We ran DFT-LDA on tetragonal (P42/nmc) Hf0.5Zr0.5O2 with Y on 6.25% of the cation sites and compensating vacancies on 1.56% of the O sites (clamped to the polar phase's (001) plane at 0% biaxial strain, in its own lowest orientation, one quasi-random Hf15Zr15Y2O63 cell) (remark: the same calculation in r2SCAN+rVV10 missed its lab check; the tetragonal cell is distorted, and is tetragonal only on average) and found that its ΔE relative to the polar Pca2_1 film is 19.3 meV per formula unit.
We ran rev-vdW-DF2 on the (010) surface of TiSi (Pnma) (axes: 6.5 × 3.6 × 5.0 Å) (remark: not checked against measurements) and found that its WF is 4.19 eV.
We ran r2SCAN+rVV10 on perovskite SrTiO$_3$ with 2 La substituting for Sr and 1 Sr vacancy per 4 formula units (lowest arrangement found, stress-free, space group Amm2, pseudocubic axes a ≤ b ≤ c) (remark: not checked against measurements; from finite fields, so perhaps 2-3% low) and found that its optical dielectric constant along the a axis is 5.69, its optical dielectric constant along the b axis is 5.69 and its ε$_∞$ (E ∥ c) is 5.64.
We ran ωB97M-V//r2SCAN+rVV10 on the reaction Y* + F* + H(Me2amd)(g) → Y(Me2amd)* + HF(g) (Me2amd = N,N'-dimethylacetamidinate) at a top Y atom (originally bonded to 8 F) on YF$_3$(010) facet (A = 1.66 nm² per surface cell) (remark: not checked against measurements) and found that its ΔE$_{uptake}$ of the ligand is 0.67 eV.
We ran r2SCAN ΔSCF on S on O's site next to S on O's site in wurtzite ZnO (P63mc) (charge +2, atom: S with 1 S at 2.16 Å and 4 Zn at 2.33 to 2.74 Å, part of the defect) (remark: such values missed their lab check, which had only other elements; less sure, as charge may have moved towards the hole) and found that its S 2p core-level shift with respect to S_O in the 0 charge state is 2.37 eV and its core-hole screening contribution to the S 2p binding-energy shift with respect to substitutional S_O with charge 0 is -0.38 eV.
When a surface Ru atom (bonded to 9 Ru, and to F of the adsorbate; level with the adsorbate-free surface's top heavy atom; one of 7 alike) beside the adsorbed product of the step WF6 → WF5* + F* on bare Ru(0001) slab (adsorbate coverage of 0.99 per nm²) is calculated with r2SCAN+rVV10 (remark: the product may have lower forms), the shortest Ru-Ru bond distance is 2.56 angstrom, the d$_{max}$(Ru–Ru) is 2.79 angstrom and the distance from surface Ru to the bonded F atom of the adsorbate is 2.18 angstrom.
We ran r2SCAN with HSE06 band edges on the Al$_{\mathrm{B}}$ defect in c-BN and found that its only thermodynamically stable charge state is 0.00 e.
When the Zn$_{\mathrm{C}}$ defect in 4H-SiC (4H, C(h) site, charge state +1, 3 unpaired electrons, free-carrier scattering neglected, defect concentration 1×10²⁰ cm⁻³) is calculated with PBEsol (partly with r2SCAN force constants) + T-matrix and Boltzmann transport (remark: the same calculation in r2SCAN missed its lab check on dopants that give free carriers; the defect's scattering is probably a little low; leaves out scattering by the defect's spin or reorientation; from a small supercell, whose images affect the defect strongly), the lattice thermal conductivity perpendicular to the c axis at 300 K is 162 W/(m K) and the phonon thermal conductivity parallel to the c-axis at T = 300 K is 146 W/(m K).